Calculated properties

crystal, space group, case, method, result
As2Mg, I4122, +3.6% shear strain between [110] and [001], PET-OMat-S+D3(BJ) (machine-learned potential), energy difference ΔE with respect to the unstrained lattice 2.033 meV/atom; shear stress component 0.758 GPa
LT-GePtTi, -, +2% uniaxial strain along [001], LDA, energy difference ΔE with respect to the unstrained lattice 2.416 meV/atom; uniaxial stress σ (positive in tension) 2.285 GPa